Computed values

[SCAN+rVV10] Ca1 Pb2 Te3, (010)-oriented film, about 10 Å thick, with Ba for the outermost Ca: electron affinity = 3.13 eV
[HSEsol] Co1 Fe1 Sb4 (110) surface [P2/m], 8.4 Å film: computed band gap = 0.00 eV
[MACE-MPA-0 (machine-learned potential)] As3 Ba1 Mn3 (0001) surface [P63/m], 6.1 Å film: surface energy = 0.93 J/m2
[LAK] Br1 Cl5 Cs2 Ni1 [I4mm], I_{Cl} (site 1 of 2), 20% I: computed widest gap near the Fermi level = 3.291 eV, computed gap between filled and empty levels = 1.435 eV
[DFT (PBEsol)] ordered Cd0.4Zn0.6S0.4Te0.6 [R3m]: elastic constant C44 = 17.74 GPa, Poisson's ratio (Hill average) = 0.330, longitudinal speed of sound in a polycrystal = 3.825 km/s, transverse speed of sound in a polycrystal = 1.926 km/s, elastic Debye temperature = 215.5 K
[r2SCAN meta-GGA] Rh2AgZn3 [Cmmm], (010) surface, 19.0 Å film: density of states within about 0.2 eV of the Fermi level = 0.238 states/eV per atom
[HSEsol] BaSrGeO4 [P21/m]: computed widest gap near the Fermi level = 5.339 eV, computed gap between filled and empty levels = 5.339 eV
[r2SCAN meta-GGA] Ag1 Sb1 Sn1 (110) surface [F-43m], 9.5 Å film: surface energy = 0.45 J/m2